First-principles data

We ran r2SCAN on LiAgBiAsO6 [R3, No. 146] (remark: doubtful: two programs disagree under PBEsol) and found that its c-axis lattice parameter is 15.88 Å.

We ran HSE06 on Al2TaNbO8 [Imm2] and found that its formation enthalpy is -2.94 eV/atom.